* K4Br3Cl [Pm-3m]: DFT-LDA (remark: doubtful: it includes the strain energy of another functional's geometry) mixing energy relative to KCl and KBr in the Fm-3m structure 7.727 meV atom⁻¹
* ordered KBr0.25Cl0.75 [#221]: revPBE+D3(BJ) (remark: doubtful: it includes the strain energy of another functional's geometry) mixing energy relative to KCl and KBr in the Fm-3m structure 8.066 meV atom⁻¹